Computed values

Formula	Case	Functional	Remark	Result
O in an interstitial site of the (103) symmetric tilt grain boundary about [010] in C11b WSi₂	one impurity atom per 1.00 nm²	r2SCAN meta-GGA	not checked against measurements	Rice-Wang change in cleavage work per impurity atom (negative when embrittling), impurity left in place on cleavage -3.45 eV; segregation-induced change in ideal work of fracture per unit area, solute staying at its as-cleaved site -0.56 J m⁻²; ΔE_seg,FS of an interstitial solute from bulk WSi₂, no solute repositioning after cleavage (negative if bound) -5.00 eV
Ta solute at the (112̄4)[11̄00] symmetrical tilt grain boundary in hcp Ru	one impurity atom per 0.65 nm²	RPBE	only its sign in r2SCAN was checked against measurements	Rice-Wang change in cleavage work per impurity atom (negative when embrittling), impurity left in place on cleavage 0.16 eV
Ta at the Ru(0001)/TiN(111) coincidence interface with Ti-terminated TiN	1 solute per 1.01 nm², 16:13 surface unit cell match, twist angle 13.9°, TiN strain 0.3% and 0.3%	DFT (PBEsol)	the same calculation in r2SCAN missed its lab check; an idealized interface, with no sites tried inside the TiN; the conductor would break within itself first	Rice-Wang change in cleavage work per impurity atom (negative when embrittling), impurity left on the Ru side of the cleaved interface -0.29 eV
substitutional Si on the Al sublattice at the L12 Al₃Sc Σ11[11̄0](113) STGB	one impurity atom per 1.11 nm²	RPBE	not checked against measurements	Rice-Wang strengthening energy per solute atom (positive = strengthening, negative = embrittling), solute in its most stable site on either fracture surface -0.48 eV
interstitial N at the coincidence interface of Si-terminated CoSi2(111) with N-terminated WC-type TaN(0001)	1 solute per 0.86 nm², 7:12 surface unit cell match, twist angle 10.9°, TaN strain -2.2% and -2.2%	RPBE	the same calculation in r2SCAN missed its lab check; an idealized interface, with no sites tried inside the TaN; a lower structure may exist; the clean interface may be only metastable; the conductor would break within itself first; the fracture surfaces are metastable	Δ(2γ_int) per solute atom in the Rice-Wang model, solute on the TaN fracture surface (negative = embrittling) 0.67 eV
S at the Σ11 (113)[1-10] symmetric tilt grain boundary in fcc Ir	one solute atom per 0.86 nm²	r2SCAN meta-GGA	only its sign was checked against measurements	Rice-Wang change in cleavage work per impurity atom (negative when embrittling), impurity left in place on cleavage -4.07 eV; segregation-induced change in ideal work of fracture per unit area, solute staying at its as-cleaved site -0.76 J m⁻²
In segregated at the Σ9 (221)[11̄0] symmetric tilt grain boundary in fcc Cu	one impurity atom per 0.77 nm²	r2SCAN meta-GGA	only its sign was checked against measurements	Rice-Wang strengthening energy per solute atom (positive = strengthening, negative = embrittling), solute in its most stable site on either fracture surface -0.95 eV; solute-induced change in work of separation, with the solute at its most stable site on either fracture surface -0.20 J m⁻²
Cl substituting for Sc at the coincidence interface of Al3Sc(111) with two sheets of graphene	one solute atom per 0.87 nm², matched at 3:16 surface cells, rotated by 30°, graphene strained by 1.8% and 1.8%	RPBE+D4	the same calculation in r2SCAN missed its lab check; an idealized interface, with no sites tried inside the graphene	Δ(2γ_int) per solute atom in the Rice-Wang model, solute on the Al₃Sc fracture surface (negative = embrittling) -0.42 eV
B at the coincidence interface of Rh(111) with N-terminated wurtzite AlN(000-1)	one solute atom per 0.75 nm², matched at 4:3 surface cells, rotated by 30°, AlN strained by -0.1% and -0.1%	DFT (PBEsol)	the same calculation in r2SCAN missed its lab check; an idealized interface, with no sites tried inside the AlN	Rice-Wang change in cleavage work per impurity atom (negative when embrittling), impurity left on the Rh side of the cleaved interface -0.05 eV
Co at the Cu(111)/TaN(0001) coincidence interface with N-terminated WC-type TaN	1 solute per 0.66 nm², 4:3 surface unit cell match, twist angle 30°, TaN strain -0.6% and -0.6%	DFT (PBEsol)	the same calculation in r2SCAN missed its lab check; an idealized interface, with no sites tried inside the TaN; the fracture surfaces are metastable	Rice-Wang change in cleavage work per impurity atom (negative when embrittling), impurity left on the Cu side of the cleaved interface 0.55 eV
substitutional Mg at the Al site of the Σ5 (310)[001] symmetric tilt grain boundary in CsCl-type RuAl	one impurity atom per 0.84 nm²	r2SCAN meta-GGA	not checked against measurements	Rice-Wang strengthening energy per solute atom (positive = strengthening, negative = embrittling), solute in its most stable site on either fracture surface -0.43 eV; solute-induced change in work of separation, with the solute at its most stable site on either fracture surface -0.08 J m⁻²; E_seg^FS (substitutional in bulk RuAl → lowest-energy site on either fracture surface, negative = bound) -1.49 eV
interstitial H at the Si-terminated NiSi₂(111)–Ta-terminated WC-type TaN(0001) coincidence boundary	1 solute per 0.88 nm², 7:12 surface unit cell match, twist angle 10.9°, TaN strain -1% and -1%	DFT (PBEsol)	the same calculation in r2SCAN missed its lab check; an idealized interface, with no sites tried inside the TaN; the conductor would break within itself first	Δ(2γ_int) per solute atom in the Rice-Wang model, solute on the NiSi₂ fracture surface (negative = embrittling) 0.02 eV